Computed values

HSE06, as a correction to r2SCAN+rVV10 predicts that a (100) slab of α-cadmium diphosphide has a HSE06-calculated ionization energy (IE) of 5.01 eV and a HSE06 electron affinity of the most stable surface of 2.89 eV.
r2SCAN gives a (102) slab of CoIr₃ (#123) (slab: large) a F adsorption energy (r2SCAN) of -0.221 eV.